compound & space group & system & functional & remark & WF [eV] & lab value \\
\hline
cubic BaPbSO6 & F-43m & (110) slab, film 8.8 angstroms in thickness & PBEsol & doubtful: the cell's symmetry or starting geometry may have kept it from a lower structure & 5.45 & - \\
alpha-bismuth & - & (11-20) slab, film 9.2 angstroms in thickness & PBE & - & 4.06 & Bi (rhombohedral, R-3m): work function = 4.2 eV \\
Cu2NiSn & Cmcm & (001) surface, 6.5 Å film & AM05 & - & 4.40 & - \\
tetragonal Fe3Ni2 & I4/mmm & (110) slab, film 3.5 angstroms in thickness & PBEsol & - & 4.26 & - \\
hexagonal NaHg2 & P6/mmm & (10-10) slab, film 17.9 angstroms in thickness & LDA & - & 4.17 & - \\
orthorhombic IrCoSi2 & Pmc21 & (010) slab, film 12.4 angstroms in thickness & PBE & - & 4.70 & - \\
tetragonal MnFe & P4/mmm & (110) slab, film 8.6 angstroms in thickness & PBE & doubtful & 4.76 & - \\
monoclinic NbWN2Cl2 & Cm & two-dimensional crystal, 1 monolayer & PBE+D3(BJ) & doubtful & 4.17 & - \\